Simulation summary

Compound  Case  Method  Remark  Ideal coercive field from the steepest point of the switching energy profile, forward [MV/cm]  Intrinsic switching field from the maximum slope of the energy path, backward [MV/cm]
polar orthorhombic (Pca21) HfO2 with Y on 6.25% of the cation sites and compensating vacancies on 1.56% of the O sites  (111) film at -3% biaxial strain, one quasi-random Hf30Y2O63 cell, uniform polarization reversal with oxygen crossing the cation planes, through Pbcm  DFT-PBEsol  the same calculation in r2SCAN+rVV10 missed its lab check; real films switch at far lower fields  15.8  15.7
Sr/W co-substituted Pca2₁ HfO2 (Sr on 6.25% of cation sites, W on 6.25% of cation sites)  cell relaxed to zero stress, single Hf28Sr2W2O64 SQS, all units switched together through Pbcm, oxygen penetrating the cation planes  DFT (LDA)  the same calculation in r2SCAN+rVV10 missed its lab check; real films switch at far lower fields  18.4  18.5
(Mg, Ti)-codoped w-AlN with Mg on 8.33% and Ti on 8.33% of cation sites  uniform switching path through layered-hexagonal, (0001) film, ε_biax = +1%, one quasirandom Al40Mg4Ti4N48 cell  DFT-PBEsol  the same calculation in r2SCAN+rVV10 missed its lab check; real films switch at far lower fields  22.4  21.4
(Ca, Si)-codoped w-Al0.75Sc0.25N with Ca on 4.17% and Si on 4.17% of cation sites  zero stress, one Al32Sc12Si2Ca2N48 SQS supercell, coherent switching path through the planar layered-hexagonal structure  DFT (LDA)  the same calculation in r2SCAN+rVV10 missed its lab check; real films switch at far lower fields  14.9  12.9
polar orthorhombic (Pca21) HfO2 with Y on 6.25% of the cation sites and Ta on 6.25% of the cation sites  (001) film at -2% biaxial strain, one quasi-random Hf28Y2Ta2O64 cell, uniform polarization reversal through the tetragonal structure  r2SCAN+rVV10  this method missed its lab check; real films switch at far lower fields  16.6  18.8
Sc-doped polar orthorhombic Hf0.5Zr0.5O2 (Pca2₁) with Sc on 12.5% of cation sites and charge-compensating vacancies on 3.12% of O sites  uniform switching with polar-spacer interchange, (111) film, ε_biax = +2%, one quasirandom Hf14Zr14Sc4O62 cell  DFT-r2SCAN  the same calculation in r2SCAN+rVV10 missed its lab check; the polar phase is strongly distorted; real films switch at far lower fields  4.0  3.5
N,H-codoped polar orthorhombic ZrO2 (Pca2_1) with N on 3.12% and H on 3.12% of the anion sites  stress: 0, cell: Zr32O60N2H2, polarization switching: homogeneous, path: via tetragonal  DFT-PBEsol  the same calculation in r2SCAN+rVV10 missed its lab check; real films switch at far lower fields  9.6  9.6
La/Nb co-substituted Pca2₁ ZrO2 (La on 6.25% of cation sites, Nb on 6.25% of cation sites)  (001) film, +2% biaxial strain, Zr28La2Nb2O64 SQS cell, homogeneous polarization switching via Pbcm with O crossing the cation planes  r2SCAN+rVV10  this method missed its lab check; real films switch at far lower fields  13.2  13.1
polar orthorhombic (Pca21) Hf0.25Zr0.75O2 with Ca on 6.25% of the cation sites and compensating vacancies on 3.12% of the O sites  stress-free, one quasi-random Zr23Hf7Ca2O62 cell, uniform polarization reversal with oxygen crossing the cation planes, through Pbcm  DFT-PBEsol  the same calculation in r2SCAN+rVV10 missed its lab check; real films switch at far lower fields  17.2  17.1
polar orthorhombic (Pca21) HfO2 with Mg on 6.25% of the cation sites and compensating vacancies on 3.12% of the O sites  (001) film at -2% biaxial strain, one quasi-random Hf30Mg2O62 cell, uniform polarization reversal with oxygen crossing the cation planes, through Pbcm  DFT-PBEsol  the same calculation in r2SCAN+rVV10 missed its lab check; real films switch at far lower fields  26.1  15.7
polar orthorhombic (Pca21) HfO2 with Mg on 3.12% of the cation sites and Mo on 3.12% of the cation sites  stress-free, one quasi-random Hf30MgMoO64 cell, uniform polarization reversal with oxygen crossing the cation planes, through Pbcm  DFT (LDA)  the same calculation in r2SCAN+rVV10 missed its lab check; real films switch at far lower fields  19.2  20.2
Nd-doped polar orthorhombic ZrO2 (Pca2₁) with Nd on 6.25% of cation sites and charge-compensating vacancies on 1.56% of O sites  (111) film, -2% biaxial strain, Zr30Nd2O63 SQS cell, homogeneous polarization switching via Pbcm with O crossing the cation planes  DFT-PBEsol  the same calculation in r2SCAN+rVV10 missed its lab check; real films switch at far lower fields  13.1  13.2
ferroelectric orthorhombic HfO2 (space group Pca21) with 1.56% of the anion sites occupied by S  stress: 0, cell: Hf32O63S, polarization switching: homogeneous, path: via tetragonal  DFT (LDA)  the same calculation in r2SCAN+rVV10 missed its lab check; the tetragonal structure is no minimum here, so the path may pass by others; real films switch at far lower fields  17.5  17.5
Al/Ta co-substituted Pca2₁ HfO2 (Al on 6.25% of cation sites, Ta on 6.25% of cation sites)  uniform switching with polar-spacer interchange, (001) film, ε_biax = -2%, one quasirandom Hf28Al2Ta2O64 cell  DFT (LDA)  the same calculation in r2SCAN+rVV10 missed its lab check; real films switch at far lower fields  17.6  16.6
polar orthorhombic (Pca21) HfO2 with Ti on 12.5% of the cation sites  (111) film at +2% biaxial strain, one quasi-random Hf28Ti4O64 cell, uniform polarization reversal with the polar and spacer layers swapping roles  DFT-PBEsol  the same calculation in r2SCAN+rVV10 missed its lab check; real films switch at far lower fields  8.7  7.9
wurtzite Al0.67Sc0.33N with Ca on 4.17% of the cation sites and Hf on 4.17% of the cation sites  stress-free, one quasi-random Al28Sc16Hf2Ca2N48 cell, uniform polarization reversal through the layered hexagonal structure  DFT (LDA)  the same calculation in r2SCAN+rVV10 missed its lab check; real films switch at far lower fields  6.1  4.6